MnCo2Ga4 (No. 123) / r2SCAN / C* value in CIELAB colour space: 5 / lightness in CIE L*a*b* colour space: 79 / a*: -3 / b* component in CIE L*a*b* color space: 4 / lowest principal plasma energy: 1.53 eV / Ep,mid/Ep,max of the three principal plasma energies: 0.71
CdSb2 (No. 92) / r²SCAN+rVV10 / volume per atom: 35.3 A^3/atom
CuBO2 (No. 119), temperature: 300, grain: 20 / Boltzmann equation in r²SCAN+U / r2SCAN+U BTE lattice thermal conductivity κ_lat at 300 K, averaged over x, y and z: 93.32 W/m·K / lowest directional κL at 300 K (r2SCAN+U, phonon BTE): 53.76 W/m·K / ratio of κph along the most conductive direction to that along the least conductive (300 K, Boltzmann equation, r²SCAN+U): 2.10 / mean fractional linewidth ⟨Γ/ω⟩ at T = 300 K from the r2SCAN+U phonon Boltzmann equation: 0.66 % / relative contribution of phonon coherences to the lattice thermal conductivity at 300 K (BTE, r2SCAN+U): 0.27 % / orientationally averaged lattice contribution to the thermal conductivity for a crystallite size of 20 nm at 300 K (DFT+U, r2SCAN functional): 27.4 W/m·K
ZnGa4P4S (No. 160), temperature: 300 / HSE06 / lattice thermal cond. κ_latt ∥ c (T = 300 K, HSE06, Boltzmann eq.): 31.89 W/m·K
Y4InS3 (Pm-3m) / r2SCAN / r2SCAN electron-phonon resistivity at 300 K in the lowest-resistivity direction: 29.80 μΩ cm / ρ_max/ρ_min over crystal directions in r2SCAN: 1.00 / phonon-limited resistivity at 77 K from the Ziman formula (r2SCAN): 4.89 μΩ cm / temperature coefficient of the phonon-limited resistivity at 300 K in r2SCAN: 0.360 % per K / Drude relaxation time at 300 K (r2SCAN): 15.2 fs / Drude plasma frequency calculated with r2SCAN: 3.29 eV
IrSb2 (No. 14) / r²SCAN+rVV10 / volume per atom: 22.1 A^3/atom
2H-LiNbSe2, temperature: 300 / r2SCAN / lattice thermal conductivity along the most conductive direction at 300 K (BTE, r2SCAN): 12.20 W/m·K / r2SCAN-BTE orientationally averaged lattice thermal conductivity at 300 K in the isotopically pure limit: 9.43 W/m·K / four-phonon scattering fraction for heat-carrying modes at 300 K from the Boltzmann transport equation with r2SCAN: 8.1 % / Λ50 at 300 K (phonon BTE, r2SCAN): 27.1 nm / κL along a at 300 K (BTE, r2SCAN): 12.20 W/m·K / component of the lattice thermal conductivity tensor along b at 300 K (DFT-r2SCAN, BTE): 12.20 W/m·K
CaZn2Si4As6 (No. 143) / r2SCAN / magnetic moment: 0.00 μB per atom
Ag3Pb2Si3P6 (I-43m), (321) surface / r²SCAN+rVV10 (remark: perhaps lowered by a distortion) / surface formation energy: 1.07 J/m²
Ba2Te7O16 (No. 1) / HSE06 / calculated direct gap Eg^dir: 4.16 eV / calculated band gap with SOC: 4.01 eV
Ti6Be2C7(0001) slab (No. 166) / r2SCAN / surface formation energy: 1.87 J/m²
CaGeN2 (No. 166) / r²SCAN+rVV10 / ρ: 5.24 g/cc / decomposition energy (negative if stable): 293 meV/atom / cohesive energy: 4.55 eV per atom
Ta5Se8 (No. 160) / r²SCAN+rVV10 / ΔEf: -0.87 eV per atom
beryl (Be3Al2Si6O18) / r2SCAN / r²SCAN fraction of the positive part of CTE(300 K) compensated by modes with γi < 0: 84 % / direction-averaged CLTE at 300 K (full QHA with r2SCAN): 0.3 ppm/°C [expt.: linear thermal expansion coefficient = 1 10⁻⁶/K (beryl)]
BaAl9Bi2Sb7Te (No. 160) / r²SCANh / calculated direct gap Eg^dir: 1.41 eV / ρ: 4.76 g/cc / decomposition energy (negative if stable): 58 meV/atom
TaOBr3 (No. 139) / r2SCAN / bulk modulus B0: 10 GPa